aluminum-doped Hf₀.₅Zr₀.₅O₂ in the polar Pca2_1 phase, Al on 6.25% of cation sites with compensating V_O on 1.56% of O sites, (001) film, equibiaxial strain -2%, one SQS realization, cell contents Hf₁₅Zr₁₅Al₂O₆₃
functional: r²SCAN+rVV10
average effective coordination number of Al: 5.2
mean bond length around Al: 1.909 Å
average effective coordination number of Hf: 6.7
mean bond length around Hf: 2.115 Å
average effective coordination number of Zr: 6.6
mean bond length around Zr: 2.122 Å

Sc-doped layered hexagonal AlN (16.7% of cation sites, layers held flat), in-plane cell vectors of the wurtzite phase's (0001) plane scaled by -1% biaxial strain, one special quasi-random Al₄₀Sc₈N₄₈ cell
functional: r²SCAN+rVV10
average effective coordination number of Al: 3.3
mean bond length around Al: 1.811 Å
average effective coordination number of Sc: 4.2
mean bond length around Sc: 2.008 Å
average effective coordination number of N: 3.3
mean bond length around N: 1.832 Å

Mg-Ta co-doped wurtzite AlN with 25% Mg and 12.5% Ta on the cation sites, (0001) film, equibiaxial strain 0%, one SQS realization, cell contents Al₃₀Mg₁₂Ta₆N₄₈
functional: r²SCAN+rVV10
average effective coordination number of Al: 3.9
mean bond length around Al: 1.897 Å
average effective coordination number of Ta: 3.9
mean bond length around Ta: 1.947 Å
average effective coordination number of Mg: 3.9
mean bond length around Mg: 2.042 Å

scandium-doped wurtzite AlN (50% of cation sites), (0001) film, equibiaxial strain +2%, one SQS realization, cell contents Al₂₄Sc₂₄N₄₈
functional: r²SCAN+rVV10
average effective coordination number of Al: 4.0
mean bond length around Al: 1.932 Å
average effective coordination number of Sc: 4.5
mean bond length around Sc: 2.127 Å
average effective coordination number of N: 4.0
mean bond length around N: 2.010 Å

monoclinic Hf₀.₅Zr₀.₅O₂ of space group P21/c doped with Al (6.25% of cation sites) and Ge (3.12% of cation sites), compensated by vacancies on 1.56% of O sites, σ = 0, single SQS configuration, Zr₁₅Hf₁₄Al₂GeO₆₃
functional: r²SCAN+rVV10
average effective coordination number of Al: 5.1
mean bond length around Al: 1.911 Å
average effective coordination number of Hf: 6.6
mean bond length around Hf: 2.120 Å
average effective coordination number of Zr: 6.4
mean bond length around Zr: 2.124 Å

wurtzite AlN with Be on 12.5% of the cation sites and Zr on 12.5% of the cation sites, stress-free, one quasi-random Al36Be6Zr6N48 cell
functional: r²SCAN+rVV10
average effective coordination number of Al: 4.0
mean bond length around Al: 1.893 Å
average effective coordination number of Zr: 4.1
mean bond length around Zr: 2.057 Å
average effective coordination number of Be: 3.6
mean bond length around Be: 1.815 Å

aluminum- and germanium-doped Pca2_1 Hf₀.₅Zr₀.₅O₂ with the two dopants on 12.5% and 6.25% of the cation sites respectively and 3.12% of the O sites vacant for charge compensation, σ = 0, single SQS configuration, Hf₁₃Zr₁₃Al₄Ge₂O₆₂
functional: r²SCAN+rVV10
remark: the polar phase is strongly distorted
average effective coordination number of Al: 4.7
mean bond length around Al: 1.861 Å
average effective coordination number of Hf: 5.9
mean bond length around Hf: 2.089 Å
average effective coordination number of Zr: 6.4
mean bond length around Zr: 2.131 Å

Gd-doped layered hexagonal Al₀.₆₇Sc₀.₃₃N (16.7% of cation sites, layers held flat), σ = 0, single SQS configuration, Al₂₄Sc₁₆Gd₈N₄₈
functional: r²SCAN+rVV10
average effective coordination number of Al: 4.0
mean bond length around Al: 1.976 Å
average effective coordination number of Sc: 4.7
mean bond length around Sc: 2.139 Å
average effective coordination number of Gd: 4.8
mean bond length around Gd: 2.284 Å

tetragonal (P42/nmc) Hf0.5Zr0.5O2 with Al on 3.12% of the cation sites and Ta on 3.12% of the cation sites, stress-free, one quasi-random Hf15Zr15AlTaO64 cell
functional: r²SCAN+rVV10
average effective coordination number of Al: 4.0
mean bond length around Al: 1.825 Å
average effective coordination number of Hf: 6.4
mean bond length around Hf: 2.128 Å
average effective coordination number of Zr: 6.5
mean bond length around Zr: 2.142 Å

(Al,Nb)-codoped HfO₂ in the non-polar Pbcn phase, with Al on 3.12% and Nb on 3.12% of cation sites, σ = 0, single SQS configuration, Hf₃₀AlNbO₆₄
functional: r²SCAN+rVV10
average effective coordination number of Al: 5.9
mean bond length around Al: 1.957 Å
average effective coordination number of Hf: 5.8
mean bond length around Hf: 2.079 Å
average effective coordination number of Nb: 5.7
mean bond length around Nb: 1.983 Å

wurtzite AlN with Mg on 12.5% of the cation sites and Zr on 12.5% of the cation sites, stress-free, one quasi-random Al36Mg6Zr6N48 cell
functional: r²SCAN+rVV10
average effective coordination number of Al: 3.9
mean bond length around Al: 1.899 Å
average effective coordination number of Zr: 4.0
mean bond length around Zr: 2.060 Å
average effective coordination number of Mg: 3.9
mean bond length around Mg: 2.058 Å

layered hexagonal (held flat) Al0.75Sc0.25N with Ga on 8.33% of the cation sites, clamped to the wurtzite phase's (0001) plane at +1% biaxial strain, one quasi-random Al32Sc12Ga4N48 cell
functional: r²SCAN+rVV10
average effective coordination number of Al: 3.7
mean bond length around Al: 1.873 Å
average effective coordination number of Ga: 3.5
mean bond length around Ga: 1.892 Å
average effective coordination number of Sc: 4.5
mean bond length around Sc: 2.053 Å